Relaxed structures from a DFT study of a neutral Sb atom on Si's site in H-covered Si(001)-2×1, strained by +1.5% in its plane

They can include metastable forms, forms that only their symmetry keeps from distorting, and reference structures, such as a clean host or a free molecule. Many lattices were held, and may come from another functional. Learned potentials proposed many of the starting structures, and made any amorphous part.

A slab (48 H, 1 Sb and 223 Si atoms, net moment 1 μB), relaxed in r2SCAN+rVV10 with the first 64 atoms held:
272
Lattice="15.6054 0 0 0 15.6054 0 0 0 32.5" pbc="T T F"
H 1.144 1.951 6
H 2.758 1.951 6
H 5.045 1.951 6
H 6.659 1.951 6
H 8.946 1.951 6
H 10.56 1.951 6
H 12.848 1.951 6
H 14.462 1.951 6
H 1.144 5.852 6
H 2.758 5.852 6
H 5.045 5.852 6
H 6.659 5.852 6
H 8.946 5.852 6
H 10.56 5.852 6
H 12.848 5.852 6
H 14.462 5.852 6
H 1.144 9.753 6
H 2.758 9.753 6
H 5.045 9.753 6
H 6.659 9.753 6
H 8.946 9.753 6
H 10.56 9.753 6
H 12.848 9.753 6
H 14.462 9.753 6
H 1.144 13.655 6
H 2.758 13.655 6
H 5.045 13.655 6
H 6.659 13.655 6
H 8.946 13.655 6
H 10.56 13.655 6
H 12.848 13.655 6
H 14.462 13.655 6
Si 0 1.951 6.955
Si 3.901 1.951 6.955
Si 7.803 1.951 6.955
Si 11.704 1.951 6.955
Si 0 5.852 6.955
Si 3.901 5.852 6.955
Si 7.803 5.852 6.955
Si 11.704 5.852 6.955
Si 0 9.753 6.955
Si 3.901 9.753 6.955
Si 7.803 9.753 6.955
Si 11.704 9.753 6.955
Si 0 13.655 6.955
Si 3.901 13.655 6.955
Si 7.803 13.655 6.955
Si 11.704 13.655 6.955
Si 0 0 8.3
Si 3.901 0 8.3
Si 7.803 0 8.3
Si 11.704 0 8.3
Si 0 3.901 8.3
Si 3.901 3.901 8.3
Si 7.803 3.901 8.3
Si 11.704 3.901 8.3
Si 0 7.803 8.3
Si 3.901 7.803 8.3
Si 7.803 7.803 8.3
Si 11.704 7.803 8.3
Si 0 11.704 8.3
Si 3.901 11.704 8.3
Si 7.803 11.704 8.3
Si 11.704 11.704 8.3
Si 1.951 0.002 9.637
Si 5.852 0 9.644
Si 9.753 0 9.638
Si 13.655 0 9.645
Si 1.951 3.902 9.637
Si 5.852 3.901 9.645
Si 9.753 3.9 9.638
Si 13.655 3.901 9.645
Si 1.951 7.803 9.638
Si 5.852 7.803 9.645
Si 9.753 7.802 9.638
Si 13.655 7.803 9.644
Si 1.951 11.703 9.637
Si 5.852 11.704 9.645
Si 9.753 11.703 9.638
Si 13.655 11.704 9.645
Si 1.951 1.953 10.977
Si 5.852 1.951 10.989
Si 9.754 1.95 10.977
Si 13.655 1.951 10.99
Si 1.951 5.853 10.976
Si 5.852 5.852 10.989
Si 9.754 5.851 10.977
Si 13.655 5.852 10.989
Si 1.951 9.753 10.977
Si 5.852 9.753 10.989
Si 9.753 9.752 10.977
Si 13.655 9.753 10.989
Si 1.951 13.656 10.971
Si 5.852 13.655 10.989
Si 9.753 13.654 10.976
Si 13.655 13.655 10.989
Si 7.81 1.95 12.324
Si 0.008 1.951 12.324
Si 3.894 1.952 12.324
Si 11.697 1.95 12.325
Si 0.008 5.852 12.324
Si 3.894 5.852 12.323
Si 7.81 5.851 12.324
Si 11.697 5.851 12.324
Si 0.008 9.752 12.324
Si 3.894 9.753 12.324
Si 7.81 9.753 12.324
Si 11.697 9.753 12.324
Si 0.011 13.655 12.32
Si 3.891 13.656 12.32
Si 7.81 13.654 12.323
Si 11.696 13.654 12.323
Si 0.015 -0.002 13.661
Si 3.887 -0.001 13.661
Si 7.813 -0.001 13.664
Si 11.695 -0.001 13.664
Si 0.012 3.902 13.666
Si 3.89 3.903 13.665
Si 7.813 3.901 13.665
Si 11.695 3.901 13.666
Si 0.012 7.801 13.665
Si 3.89 7.802 13.665
Si 7.812 7.802 13.665
Si 11.695 7.802 13.665
Si 0.014 11.705 13.661
Si 3.887 11.706 13.661
Si 7.812 11.704 13.664
Si 11.694 11.704 13.664
Si 1.951 0.001 15.029
Si 1.951 3.902 15.029
Si 5.852 3.901 14.981
Si 9.754 3.899 15.026
Si 13.655 3.901 14.981
Si 1.951 7.802 15.028
Si 5.852 7.803 14.98
Si 9.753 7.804 15.026
Si 13.655 7.802 14.981
Si 1.951 11.703 15.028
Si 5.847 11.71 14.974
Si 9.753 11.705 15.026
Si 13.659 11.709 14.974
Si 5.848 15.601 14.975
Si 9.754 15.603 15.025
Si 13.66 15.6 14.975
Si 5.841 1.944 16.302
Si 13.667 1.944 16.302
Si 5.85 5.852 16.313
Si 13.658 5.852 16.314
Si 5.841 9.76 16.301
Si 13.666 9.76 16.301
Si 5.849 13.655 16.31
Si 13.659 13.654 16.31
Si 9.754 1.949 16.376
Si 1.951 1.952 16.38
Si 1.951 5.852 16.38
Si 9.753 5.852 16.374
Si 1.951 9.752 16.379
Si 9.753 9.754 16.375
Si 1.951 13.655 16.377
Si 9.754 13.654 16.378
Si 3.937 1.95 17.684
Si 7.757 1.934 17.665
Si 11.751 1.934 17.665
Si 15.571 1.949 17.684
Si 3.939 5.852 17.686
Si 7.769 5.853 17.678
Si 11.738 5.852 17.678
Si 15.569 5.852 17.686
Si 3.937 9.755 17.683
Si 7.756 9.77 17.665
Si 11.75 9.77 17.664
Si 15.57 9.754 17.683
Si 3.938 13.654 17.682
Si 7.764 13.655 17.679
Si 11.744 13.654 17.679
Si 15.57 13.654 17.682
Si 3.95 -0.001 19.023
Si 3.951 3.902 19.025
Si 7.72 3.886 18.996
Si 11.788 3.886 18.996
Si 15.557 3.901 19.025
Si 3.951 7.803 19.025
Si 7.719 7.819 18.996
Si 11.787 7.818 18.996
Si 15.557 7.802 19.025
Si 3.95 11.705 19.023
Si 7.749 11.708 19.022
Si 11.759 11.707 19.022
Si 15.558 11.704 19.023
Si 7.749 15.602 19.022
Si 11.759 15.601 19.022
Si 15.558 15.603 19.023
Si 9.754 3.712 20.139
Si 9.753 7.993 20.138
Si 9.754 11.73 20.246
Si 9.754 15.58 20.246
Si 1.951 3.896 20.258
Si 1.951 7.807 20.257
Si 1.952 11.705 20.256
Si 1.951 15.602 20.256
Si 5.849 3.896 20.476
Si 13.658 3.896 20.476
Si 5.849 7.809 20.476
Si 13.659 7.809 20.475
Si 5.85 11.71 20.464
Si 13.657 11.709 20.463
Si 5.851 15.601 20.464
Si 13.658 15.6 20.464
Si 1.951 5.852 21.545
Sb 9.754 5.852 21.529
Si 1.951 1.946 21.553
Si 9.754 1.891 21.569
Si 1.951 9.756 21.553
Si 9.754 9.814 21.568
Si 1.951 13.654 21.555
Si 9.754 13.655 21.555
Si 5.846 1.942 21.849
Si 13.662 1.942 21.848
Si 5.846 9.763 21.848
Si 13.662 9.762 21.848
Si 5.85 13.655 21.847
Si 13.658 13.654 21.847
Si 5.82 5.853 21.852
Si 13.688 5.852 21.852
Si 7.921 1.937 23.049
Si 11.587 1.937 23.049
Si 7.921 9.767 23.049
Si 11.587 9.767 23.049
Si 7.925 13.655 23.047
Si 11.583 13.655 23.047
Si 0.128 1.946 23.052
Si 3.774 1.946 23.053
Si 0.144 5.852 23.055
Si 3.759 5.852 23.056
Si 0.128 9.757 23.053
Si 3.774 9.758 23.053
Si 0.125 13.654 23.051
Si 3.777 13.654 23.052
Si 7.799 5.853 23.208
Si 11.709 5.852 23.208
Si 0.747 3.896 24.247
Si 3.156 3.896 24.247
Si 0.747 7.808 24.248
Si 3.156 7.808 24.247
Si 0.746 11.706 24.248
Si 3.156 11.707 24.248
Si 8.549 11.712 24.246
Si 10.958 11.712 24.246
Si 0.746 15.602 24.248
Si 3.156 15.602 24.248
Si 8.549 15.598 24.246
Si 10.959 15.598 24.246
Si 8.545 3.867 24.275
Si 10.963 3.867 24.276
Si 8.545 7.838 24.275
Si 10.963 7.838 24.275
H 0.229 0 25.649
H 3.672 0 25.649
H 8.032 0.001 25.646
H 11.476 0.001 25.646
H 0.228 3.902 25.647
H 3.674 3.902 25.648
H 0.228 7.801 25.648
H 3.674 7.802 25.648
H 0.229 11.704 25.649
H 3.673 11.704 25.649
H 8.031 11.703 25.646
H 11.476 11.703 25.646
H 8.056 3.825 25.685
H 11.453 3.825 25.685
H 8.055 7.88 25.685
H 11.452 7.88 25.685

A slab (48 H, 1 Sb and 223 Si atoms, net moment 1 μB), relaxed in r2SCAN+rVV10 with the first 64 atoms held:
272
Lattice="15.6054 0 0 0 15.6054 0 0 0 32.5" pbc="T T F"
H 1.144 1.951 6
H 2.758 1.951 6
H 5.045 1.951 6
H 6.659 1.951 6
H 8.946 1.951 6
H 10.56 1.951 6
H 12.848 1.951 6
H 14.462 1.951 6
H 1.144 5.852 6
H 2.758 5.852 6
H 5.045 5.852 6
H 6.659 5.852 6
H 8.946 5.852 6
H 10.56 5.852 6
H 12.848 5.852 6
H 14.462 5.852 6
H 1.144 9.753 6
H 2.758 9.753 6
H 5.045 9.753 6
H 6.659 9.753 6
H 8.946 9.753 6
H 10.56 9.753 6
H 12.848 9.753 6
H 14.462 9.753 6
H 1.144 13.655 6
H 2.758 13.655 6
H 5.045 13.655 6
H 6.659 13.655 6
H 8.946 13.655 6
H 10.56 13.655 6
H 12.848 13.655 6
H 14.462 13.655 6
Si 0 1.951 6.955
Si 3.901 1.951 6.955
Si 7.803 1.951 6.955
Si 11.704 1.951 6.955
Si 0 5.852 6.955
Si 3.901 5.852 6.955
Si 7.803 5.852 6.955
Si 11.704 5.852 6.955
Si 0 9.753 6.955
Si 3.901 9.753 6.955
Si 7.803 9.753 6.955
Si 11.704 9.753 6.955
Si 0 13.655 6.955
Si 3.901 13.655 6.955
Si 7.803 13.655 6.955
Si 11.704 13.655 6.955
Si 0 0 8.3
Si 3.901 0 8.3
Si 7.803 0 8.3
Si 11.704 0 8.3
Si 0 3.901 8.3
Si 3.901 3.901 8.3
Si 7.803 3.901 8.3
Si 11.704 3.901 8.3
Si 0 7.803 8.3
Si 3.901 7.803 8.3
Si 7.803 7.803 8.3
Si 11.704 7.803 8.3
Si 0 11.704 8.3
Si 3.901 11.704 8.3
Si 7.803 11.704 8.3
Si 11.704 11.704 8.3
Si 1.951 0 9.638
Si 5.852 0 9.644
Si 9.753 0 9.638
Si 13.655 0 9.642
Si 1.951 3.901 9.638
Si 5.852 3.901 9.644
Si 9.753 3.901 9.638
Si 13.655 3.9 9.644
Si 1.951 7.803 9.638
Si 5.852 7.803 9.644
Si 9.753 7.803 9.638
Si 13.655 7.802 9.644
Si 1.951 11.705 9.638
Si 5.852 11.705 9.644
Si 9.753 11.704 9.638
Si 13.655 11.704 9.644
Si 13.655 1.948 10.986
Si 1.95 1.95 10.976
Si 5.852 1.95 10.988
Si 9.753 1.95 10.976
Si 1.95 5.852 10.976
Si 5.852 5.852 10.988
Si 9.754 5.852 10.976
Si 13.655 5.852 10.987
Si 1.95 9.754 10.976
Si 5.852 9.753 10.988
Si 9.754 9.753 10.976
Si 13.655 9.753 10.987
Si 1.951 13.655 10.976
Si 5.852 13.655 10.988
Si 9.753 13.655 10.976
Si 13.655 13.656 10.986
Si 0.006 1.947 12.32
Si 3.894 1.949 12.322
Si 7.81 1.949 12.322
Si 11.698 1.947 12.32
Si 0.007 5.851 12.322
Si 3.894 5.851 12.321
Si 7.811 5.851 12.322
Si 11.698 5.851 12.322
Si 0.007 9.753 12.322
Si 3.894 9.754 12.321
Si 7.811 9.754 12.322
Si 11.698 9.754 12.321
Si 0.006 13.657 12.32
Si 3.895 13.656 12.322
Si 7.81 13.655 12.322
Si 11.698 13.658 12.32
Si 0.01 -0.001 13.664
Si 3.891 0 13.664
Si 7.814 -0.001 13.664
Si 11.694 0 13.664
Si 0.006 3.897 13.658
Si 3.89 3.901 13.661
Si 7.814 3.9 13.662
Si 11.698 3.898 13.658
Si 0.008 7.802 13.662
Si 3.889 7.803 13.661
Si 7.816 7.802 13.661
Si 11.696 7.803 13.662
Si 0.006 11.707 13.658
Si 3.89 11.704 13.661
Si 7.814 11.704 13.662
Si 11.699 11.707 13.658
Si 1.951 -0.001 15.025
Si 5.852 0 14.979
Si 9.753 -0.001 15.025
Si 13.655 -0.001 14.979
Si 1.945 3.891 15.014
Si 5.852 3.897 14.976
Si 9.76 3.892 15.014
Si 13.655 3.899 14.978
Si 1.949 7.802 15.021
Si 5.852 7.802 14.972
Si 9.756 7.802 15.021
Si 13.655 7.802 14.979
Si 1.945 11.712 15.014
Si 5.852 11.708 14.976
Si 9.76 11.713 15.015
Si 13.655 11.705 14.978
Si 5.852 1.95 16.311
Si 13.655 1.95 16.309
Si 5.852 5.852 16.301
Si 13.655 5.85 16.308
Si 5.852 9.752 16.301
Si 13.655 9.753 16.308
Si 5.853 13.655 16.31
Si 13.655 13.654 16.309
Si 1.95 1.949 16.376
Si 9.756 1.949 16.375
Si 1.933 5.841 16.359
Si 9.771 5.841 16.359
Si 1.934 9.763 16.359
Si 9.772 9.763 16.359
Si 1.95 13.654 16.375
Si 9.756 13.655 16.376
Si 3.923 5.815 17.65
Si 7.781 5.815 17.65
Si 3.938 1.946 17.679
Si 7.767 1.946 17.679
Si 11.741 1.949 17.679
Si 15.569 1.949 17.678
Si 11.744 5.848 17.681
Si 15.566 5.848 17.681
Si 3.924 9.788 17.65
Si 7.782 9.789 17.65
Si 11.744 9.755 17.682
Si 15.566 9.755 17.681
Si 3.938 13.657 17.679
Si 7.767 13.658 17.679
Si 11.741 13.654 17.679
Si 15.569 13.654 17.678
Si 3.794 7.801 18.906
Si 7.911 7.802 18.905
Si 3.95 -0.001 19.024
Si 7.754 -0.001 19.024
Si 11.754 -0.001 19.017
Si 15.556 -0.001 19.017
Si 3.943 3.891 19.028
Si 7.761 3.892 19.028
Si 11.757 3.898 19.02
Si 15.553 3.898 19.02
Si 11.772 7.802 19.018
Si 15.537 7.802 19.018
Si 3.944 11.712 19.028
Si 7.761 11.713 19.028
Si 11.757 11.705 19.02
Si 15.553 11.705 19.019
Si 1.948 -0.001 20.253
Si 1.944 3.891 20.256
Si 9.761 3.891 20.256
Si 1.906 7.802 20.279
Si 9.798 7.802 20.279
Si 1.944 11.713 20.256
Si 9.761 11.712 20.256
Si 9.756 15.604 20.253
Si 13.655 -0.001 20.453
Si 5.852 3.854 20.461
Si 13.655 3.897 20.462
Sb 5.852 7.801 20.482
Si 13.655 7.801 20.467
Si 5.852 11.748 20.462
Si 13.655 11.706 20.462
Si 5.852 15.603 20.466
Si 1.947 1.944 21.553
Si 9.757 1.944 21.552
Si 1.948 5.836 21.554
Si 9.756 5.836 21.555
Si 1.949 9.768 21.554
Si 9.755 9.767 21.554
Si 1.947 13.659 21.553
Si 9.758 13.659 21.553
Si 13.655 1.944 21.835
Si 13.655 5.848 21.841
Si 13.655 9.754 21.84
Si 13.655 13.659 21.835
Si 5.852 1.928 21.862
Si 5.853 13.674 21.863
Si 5.852 5.681 21.982
Si 5.852 9.92 21.983
Si 0.116 1.942 23.042
Si 11.588 1.942 23.041
Si 0.116 13.66 23.042
Si 11.589 13.66 23.042
Si 3.768 1.943 23.054
Si 7.936 1.943 23.054
Si 0.121 5.846 23.051
Si 3.742 5.826 23.093
Si 7.962 5.826 23.093
Si 11.583 5.845 23.052
Si 0.121 9.756 23.051
Si 3.743 9.776 23.094
Si 7.962 9.777 23.094
Si 11.583 9.756 23.051
Si 3.769 13.659 23.055
Si 7.936 13.659 23.055
Si 0.735 -0.002 24.243
Si 8.56 -0.001 24.249
Si 10.969 -0.001 24.242
Si 0.719 3.888 24.246
Si 10.985 3.888 24.245
Si 0.74 7.801 24.241
Si 10.964 7.801 24.241
Si 0.718 11.714 24.246
Si 10.986 11.713 24.246
Si 3.145 15.604 24.25
Si 3.125 3.872 24.272
Si 8.579 3.872 24.272
Si 3.153 7.801 24.262
Si 8.551 7.801 24.263
Si 3.124 11.73 24.272
Si 8.58 11.73 24.273
H 11.491 -0.001 25.641
H 0.189 3.89 25.642
H 11.515 3.89 25.641
H 0.227 7.802 25.643
H 11.477 7.802 25.643
H 0.188 11.712 25.641
H 11.517 11.711 25.641
H 0.213 15.604 25.642
H 3.662 -0.001 25.65
H 8.043 0 25.65
H 3.641 3.873 25.672
H 8.063 3.872 25.672
H 3.665 7.8 25.664
H 8.04 7.801 25.665
H 3.64 11.73 25.673
H 8.064 11.73 25.674

A slab (48 H, 1 Sb and 223 Si atoms, net moment 1 μB), relaxed in r2SCAN+rVV10 with the first 64 atoms held:
272
Lattice="15.6054 0 0 0 15.6054 0 0 0 32.5" pbc="T T F"
H 1.144 1.951 6
H 2.758 1.951 6
H 5.045 1.951 6
H 6.659 1.951 6
H 8.946 1.951 6
H 10.56 1.951 6
H 12.848 1.951 6
H 14.462 1.951 6
H 1.144 5.852 6
H 2.758 5.852 6
H 5.045 5.852 6
H 6.659 5.852 6
H 8.946 5.852 6
H 10.56 5.852 6
H 12.848 5.852 6
H 14.462 5.852 6
H 1.144 9.753 6
H 2.758 9.753 6
H 5.045 9.753 6
H 6.659 9.753 6
H 8.946 9.753 6
H 10.56 9.753 6
H 12.848 9.753 6
H 14.462 9.753 6
H 1.144 13.655 6
H 2.758 13.655 6
H 5.045 13.655 6
H 6.659 13.655 6
H 8.946 13.655 6
H 10.56 13.655 6
H 12.848 13.655 6
H 14.462 13.655 6
Si 0 1.951 6.955
Si 3.901 1.951 6.955
Si 7.803 1.951 6.955
Si 11.704 1.951 6.955
Si 0 5.852 6.955
Si 3.901 5.852 6.955
Si 7.803 5.852 6.955
Si 11.704 5.852 6.955
Si 0 9.753 6.955
Si 3.901 9.753 6.955
Si 7.803 9.753 6.955
Si 11.704 9.753 6.955
Si 0 13.655 6.955
Si 3.901 13.655 6.955
Si 7.803 13.655 6.955
Si 11.704 13.655 6.955
Si 0 0 8.3
Si 3.901 0 8.3
Si 7.803 0 8.3
Si 11.704 0 8.3
Si 0 3.901 8.3
Si 3.901 3.901 8.3
Si 7.803 3.901 8.3
Si 11.704 3.901 8.3
Si 0 7.803 8.3
Si 3.901 7.803 8.3
Si 7.803 7.803 8.3
Si 11.704 7.803 8.3
Si 0 11.704 8.3
Si 3.901 11.704 8.3
Si 7.803 11.704 8.3
Si 11.704 11.704 8.3
Si 1.951 0.001 9.634
Si 5.852 0 9.645
Si 9.753 0 9.638
Si 13.654 0 9.645
Si 1.951 3.901 9.637
Si 5.852 3.901 9.645
Si 9.753 3.901 9.639
Si 13.655 3.901 9.645
Si 1.951 7.804 9.637
Si 5.852 7.803 9.645
Si 9.753 7.802 9.638
Si 13.655 7.802 9.645
Si 1.951 11.705 9.637
Si 5.852 11.705 9.645
Si 9.753 11.704 9.638
Si 13.655 11.704 9.645
Si 1.95 1.949 10.973
Si 5.852 1.951 10.991
Si 9.753 1.95 10.978
Si 13.654 1.95 10.99
Si 1.951 5.853 10.974
Si 5.852 5.852 10.99
Si 9.753 5.852 10.977
Si 13.655 5.851 10.99
Si 1.951 9.754 10.975
Si 5.852 9.753 10.99
Si 9.753 9.753 10.977
Si 13.655 9.753 10.989
Si 1.951 13.658 10.973
Si 5.852 13.655 10.991
Si 9.754 13.654 10.977
Si 13.655 13.655 10.99
Si 0.009 1.947 12.321
Si 3.892 1.947 12.321
Si 7.811 1.95 12.326
Si 11.696 1.95 12.325
Si 0.009 5.851 12.322
Si 3.892 5.851 12.323
Si 7.81 5.851 12.324
Si 11.697 5.851 12.324
Si 0.009 9.754 12.322
Si 3.893 9.754 12.323
Si 7.81 9.753 12.324
Si 11.697 9.753 12.324
Si 0.01 13.657 12.321
Si 3.892 13.658 12.321
Si 7.811 13.655 12.325
Si 11.696 13.655 12.325
Si 0.012 -0.001 13.665
Si 3.89 0 13.665
Si 7.814 -0.001 13.667
Si 11.694 0 13.666
Si 0.017 3.897 13.658
Si 3.885 3.897 13.658
Si 7.813 3.901 13.666
Si 11.694 3.902 13.666
Si 0.014 7.802 13.663
Si 3.887 7.803 13.663
Si 7.811 7.802 13.664
Si 11.696 7.802 13.664
Si 0.017 11.707 13.659
Si 3.885 11.708 13.659
Si 7.813 11.703 13.666
Si 11.694 11.703 13.666
Si 1.951 0 15.027
Si 5.852 0 14.98
Si 9.754 -0.001 15.029
Si 13.656 -0.001 14.98
Si 1.951 3.898 15.027
Si 5.845 3.892 14.971
Si 9.754 3.9 15.03
Si 13.663 3.892 14.97
Si 1.951 7.803 15.029
Si 5.848 7.802 14.977
Si 9.754 7.802 15.022
Si 13.659 7.802 14.977
Si 1.951 11.706 15.027
Si 5.845 11.712 14.97
Si 9.754 11.704 15.029
Si 13.662 11.712 14.971
Si 5.849 1.949 16.312
Si 13.659 1.949 16.311
Si 5.833 5.841 16.295
Si 13.674 5.841 16.295
Si 5.832 9.763 16.295
Si 13.673 9.763 16.295
Si 5.849 13.655 16.311
Si 13.658 13.655 16.312
Si 1.952 1.949 16.378
Si 9.755 1.95 16.381
Si 1.951 5.85 16.377
Si 9.753 5.858 16.377
Si 9.753 9.746 16.377
Si 1.95 9.754 16.378
Si 1.951 13.655 16.378
Si 9.754 13.653 16.381
Si 3.937 1.948 17.683
Si 7.765 1.946 17.68
Si 11.744 1.947 17.681
Si 15.571 1.947 17.683
Si 3.933 5.847 17.685
Si 7.748 5.822 17.656
Si 11.759 5.823 17.656
Si 15.574 5.846 17.685
Si 3.933 9.757 17.685
Si 7.747 9.78 17.655
Si 11.758 9.781 17.656
Si 15.573 9.757 17.685
Si 3.937 13.656 17.683
Si 7.764 13.656 17.68
Si 11.743 13.656 17.681
Si 15.571 13.656 17.683
Si 7.575 7.802 18.927
Si 11.931 7.801 18.928
Si 3.95 -0.001 19.025
Si 11.757 -0.001 19.026
Si 15.557 -0.001 19.026
Si 3.948 3.897 19.025
Si 7.741 3.893 19.027
Si 11.767 3.894 19.028
Si 15.559 3.897 19.025
Si 3.932 7.802 19.021
Si 15.575 7.801 19.021
Si 3.948 11.707 19.025
Si 7.74 11.709 19.027
Si 11.765 11.71 19.028
Si 15.558 11.707 19.024
Si 7.75 15.603 19.025
Si 9.754 3.846 20.24
Si 9.752 11.755 20.24
Si 1.951 -0.001 20.258
Si 1.951 3.896 20.26
Si 1.951 7.802 20.266
Sb 9.753 7.801 20.258
Si 1.95 11.707 20.259
Si 9.753 15.603 20.252
Si 5.845 3.89 20.469
Si 13.663 3.891 20.47
Si 5.802 7.801 20.494
Si 13.706 7.801 20.494
Si 5.845 11.711 20.47
Si 13.662 11.712 20.47
Si 5.851 15.603 20.467
Si 13.657 15.603 20.467
Si 1.951 1.947 21.556
Si 9.753 1.926 21.562
Si 1.95 5.847 21.554
Si 1.951 9.757 21.554
Si 1.951 13.656 21.556
Si 9.753 13.675 21.562
Si 9.753 5.68 21.665
Si 9.753 9.921 21.665
Si 5.849 1.943 21.852
Si 13.658 1.943 21.853
Si 5.842 5.835 21.854
Si 13.665 5.835 21.854
Si 5.842 9.767 21.855
Si 13.666 9.768 21.854
Si 5.85 13.658 21.853
Si 13.658 13.658 21.854
Si 0.127 1.946 23.055
Si 3.775 1.946 23.054
Si 7.925 1.942 23.055
Si 11.582 1.942 23.054
Si 0.132 5.847 23.059
Si 3.77 5.846 23.058
Si 7.897 5.827 23.099
Si 11.61 5.827 23.098
Si 0.132 9.756 23.059
Si 3.77 9.755 23.058
Si 7.897 9.775 23.099
Si 11.61 9.776 23.098
Si 0.127 13.656 23.054
Si 3.775 13.655 23.054
Si 7.925 13.659 23.056
Si 11.582 13.659 23.056
Si 3.156 7.801 24.249
Si 8.549 7.801 24.242
Si 10.958 7.802 24.241
Si 8.548 -0.001 24.253
Si 10.958 -0.001 24.252
Si 0.746 3.894 24.252
Si 3.156 3.894 24.252
Si 8.544 3.875 24.278
Si 10.962 3.875 24.277
Si 0.745 7.802 24.25
Si 0.746 11.708 24.252
Si 3.156 11.707 24.252
Si 8.545 11.726 24.279
Si 10.962 11.727 24.279
Si 0.746 15.604 24.252
Si 3.156 15.603 24.251
H 8.046 7.8 25.647
H 11.461 7.802 25.647
H 0.229 3.896 25.653
H 3.673 3.897 25.652
H 8.037 3.853 25.682
H 11.47 3.853 25.681
H 0.23 7.802 25.651
H 3.671 7.801 25.651
H 0.23 11.705 25.653
H 3.673 11.704 25.653
H 8.037 11.747 25.683
H 11.47 11.748 25.683
H 0.229 15.603 25.653
H 3.674 15.603 25.651
H 8.03 15.603 25.653
H 11.477 15.604 25.652
